Simulation summary

Q: What does LDA give for t-phase HfO2 (space group P42/nmc) with 6.25 cation% Si (Hf30Si2O64 SQS supercell, one configuration, matched to the polar phase's (111) plane at -1% biaxial strain, own lowest-energy orientation) (remark: not checked against measurements; the tetragonal cell is distorted, and is tetragonal only on average)?
A: The mean optical permittivity is 5.04.

Task: estimate the LDA result for tetragonal (P42/nmc) HfO2 with uncompensated vacancies on 3.12% of the O sites (clamped to the polar phase's (111) plane at 0% biaxial strain, in its own lowest orientation, Hf32O62 cell) (remark: not checked against measurements).
Answer: mean optical permittivity 5.67

Task: estimate the PBEsol result for Ga-substituted m-phase HfO2 (P21/c) with a Ga cation fraction of 18.8% and a compensating O-vacancy fraction of 4.69% (fully relaxed Hf26Ga6O61 supercell, one special quasi-random structure) (remark: not checked against measurements).
Answer: mean optical permittivity 4.76

Q: What does LDA give for monoclinic (P21/c) ZrO2 with Nd on 12.5% of the cation sites and compensating vacancies on 3.12% of the O sites (stress-free, one quasi-random Zr28Nd4O62 cell) (remark: not checked against measurements)?
A: The mean optical permittivity is 5.16.